Within DFT-r2SCAN, rock-salt TiN (Fm-3m) is found to have a smallest unscreened plasma frequency for any polarisation direction of 7.86 eV, a maximum directional plasma frequency ω_p,max of 7.86 eV, a plasma frequency for light polarized along a of 7.86 eV, a plasma frequency along the b axis of 7.86 eV, a plasma energy along the c direction of 7.86 eV and a square root of the Fermi-surface average of v_F² of 7.40 10⁵ m/s. layered perovskite distrontium ruthenate was studied in DFT-r2SCAN, where its smallest unscreened plasma frequency for any polarisation direction equals 0.53 eV, its maximum directional plasma frequency ω_p,max equals 3.04 eV, its plasma frequency for light polarized along a equals 3.04 eV, its plasma frequency along the b axis equals 3.04 eV, its plasma energy along the c direction equals 0.53 eV and its square root of the Fermi-surface average of v_F² equals 3.94 10⁵ m/s. scandium monogermanide (ScGe) (Cmcm) was studied in DFT-r2SCAN, where its smallest unscreened plasma frequency for any polarisation direction equals 2.29 eV, its maximum directional plasma frequency ω_p,max equals 5.79 eV, its plasma frequency for light polarized along a equals 2.29 eV, its plasma frequency along the b axis equals 3.07 eV, its plasma energy along the c direction equals 5.79 eV and its square root of the Fermi-surface average of v_F² equals 5.00 10⁵ m/s. TiNb5C5 (Cm) was studied in DFT-r2SCAN, where its smallest unscreened plasma frequency for any polarisation direction equals 3.18 eV, its maximum directional plasma frequency ω_p,max equals 3.71 eV, its plasma frequency for light polarized along a equals 3.28 eV, its plasma frequency along the b axis equals 3.44 eV, its plasma energy along the c direction equals 3.46 eV and its square root of the Fermi-surface average of v_F² equals 4.22 10⁵ m/s. Within DFT-r2SCAN, Ti2CdC (P63/mmc) is found to have a smallest unscreened plasma frequency for any polarisation direction of 1.79 eV, a maximum directional plasma frequency ω_p,max of 4.94 eV, a plasma frequency for light polarized along a of 4.94 eV, a plasma frequency along the b axis of 4.94 eV, a plasma energy along the c direction of 1.79 eV and a square root of the Fermi-surface average of v_F² of 4.77 10⁵ m/s. Within DFT-r2SCAN, MgTaN2 (R-3m) is found to have a smallest unscreened plasma frequency for any polarisation direction of 2.86 eV, a maximum directional plasma frequency ω_p,max of 6.71 eV, a plasma frequency for light polarized along a of 6.71 eV, a plasma frequency along the b axis of 6.71 eV, a plasma energy along the c direction of 2.86 eV and a square root of the Fermi-surface average of v_F² of 7.22 10⁵ m/s. Ba3Ta4O12 (Im-3m) was studied in DFT-r2SCAN, where its smallest unscreened plasma frequency for any polarisation direction equals 3.67 eV, its maximum directional plasma frequency ω_p,max equals 3.67 eV, its square root of the Fermi-surface average of v_F² equals 6.18 10⁵ m/s, its ρλ product equals 22.8 10⁻¹⁶ Ω m², its best-axis resistivity scaling figure of merit ρ_0 × λ equals 22.8 10⁻¹⁶ Ω m² and its ρλ along the worst axis equals 22.8 10⁻¹⁶ Ω m². Within DFT-r2SCAN, Pt2AgGa (P4/mmm) is found to have a smallest unscreened plasma frequency for any polarisation direction of 3.13 eV, a maximum directional plasma frequency ω_p,max of 3.61 eV, a ρλ product of 29.4 10⁻¹⁶ Ω m², a best-axis resistivity scaling figure of merit ρ_0 × λ of 26.9 10⁻¹⁶ Ω m², a ρλ along the worst axis of 30.8 10⁻¹⁶ Ω m² and a square root of the Fermi-surface average of v_F² of 6.11 10⁵ m/s. Within DFT-r2SCAN, Sr4Rh3C5 (C2/m) is found to have a smallest unscreened plasma frequency for any polarisation direction of 0.35 eV, a maximum directional plasma frequency ω_p,max of 3.17 eV, a plasma frequency for light polarized along a of 0.64 eV, a plasma frequency along the b axis of 3.17 eV, a plasma energy along the c direction of 1.39 eV and a square root of the Fermi-surface average of v_F² of 3.41 10⁵ m/s. Pd4ZnAl3 (R3) was studied in DFT-r2SCAN, where its smallest unscreened plasma frequency for any polarisation direction equals 5.50 eV, its maximum directional plasma frequency ω_p,max equals 5.61 eV, its plasma frequency for light polarized along a equals 5.61 eV, its plasma frequency along the b axis equals 5.61 eV, its plasma energy along the c direction equals 5.50 eV and its square root of the Fermi-surface average of v_F² equals 6.48 10⁵ m/s. La4Cu3Bi8 (P-42m) was studied in DFT-r2SCAN, where its smallest unscreened plasma frequency for any polarisation direction equals 1.80 eV, its maximum directional plasma frequency ω_p,max equals 5.23 eV, its plasma frequency for light polarized along a equals 5.23 eV, its plasma frequency along the b axis equals 5.23 eV, its plasma energy along the c direction equals 1.80 eV and its square root of the Fermi-surface average of v_F² equals 7.70 10⁵ m/s. Ca3Pd2Ga2 (Pbcm) was studied in DFT-r2SCAN, where its smallest unscreened plasma frequency for any polarisation direction equals 1.45 eV, its maximum directional plasma frequency ω_p,max equals 2.92 eV, its plasma frequency for light polarized along a equals 1.45 eV, its plasma frequency along the b axis equals 2.92 eV, its plasma energy along the c direction equals 2.04 eV and its square root of the Fermi-surface average of v_F² equals 3.25 10⁵ m/s.